Calculated properties

crystal  symmetry  system  functional  minimum optical phonon frequency ω_min at the Γ point (imaginary modes negative) [cm-1]
orthorhombic gallium phosphide (GaP)  Fmm2  -  optB88-vdW  -167.2
trigonal GeSi3  P3m1  -1% isotropic strain within the (10-10) plane  SevenNet-0 (machine-learned potential)  113.3
orthorhombic SnGe  Pmma  -  DFT (r2SCAN)  53.37
rhombohedral InGaSeTe  R3m  +1.5% isotropic strain within the (0001) plane  PBE+D3(BJ)  40.42
rhombohedral Mg2Cu3Zn  R-3m  -  DFT-PBE  88.97
tetragonal MnFe2Pd4Ni5  P4mm  -  PET-OMat-S (machine-learned potential)  89.25
hexagonal CaGa2P2  P6_3/mmc  under 3 GPa pressure  DFT (LDA)  54.80
trigonal MoSiC2  P3m1  -  MACE-MPA-0 (machine-learned potential)  -90.81